Calculated properties

r²SCAN gives the Cu-H pair (Cu on Mo's site and interstitial H) in Mo in Im-3m, No. 229 (108-site supercell, 1.68 Å apart, sharing 2 host neighbours, H beside 3 Mo) a change in the relaxation volume on pairing of -0.5 Å³, a largest displacement of a host atom of 0.06 Å, a Bader charge of Cu of -0.32 e, a shortest Cu-Mo distance of 2.62 Å, a displacement of Cu off the lattice site of 0.25 Å and a Bader charge of H of -0.44 e.
r²SCAN gives the Mn-O pair (Mn on Al's site and O off-centre on a vacant Ni site) in AlNi in Pm-3m, No. 221 (CsCl type structure, 108-site supercell, 4.52 Å apart, on lattice sites 4.75 Å apart, sharing no host neighbours, O beside 4 Al and 1 Ni) a change in the relaxation volume on pairing of 0.0 Å³, a largest displacement of a host atom of 0.29 Å, a Bader charge of Mn of 0.59 e, a shortest Mn-Ni distance of 2.48 Å, a displacement of Mn off the lattice site of 0.00 Å and a Bader charge of O of -1.71 e.